* tetragonal Ga4GeSb2Te [I-42m], substitutional P impurity at the Sb site (P_{Sb}), 1/10 substitution: r²SCAN lattice parameter a 6.010 Å, c lattice constant 12.04 Å, mean dopant–neighbour distance over the 4 closest atoms 2.418 Å, volume change per atom -1.798 %
* Ag3VTe4 [Pmn21], Mo substituting for V, 1 in 4: GGA-PBEsol theoretical energy of the lowest unoccupied state relative to the highest occupied state 0.000 eV
* orthorhombic ZrFeOs2B2 [Cmmm]: GGA-PBEsol average nearest-neighbor distance around Os (CN = 4) 2.173 Å
* cubic ordered Hf0.5Zr0.5V2 [F-43m], substitutional Nb impurity at the Hf site (Nb_{Hf}), 1/4 substitution: HSE DOS near EF (about ±0.4 eV) 1.420 states/eV per atom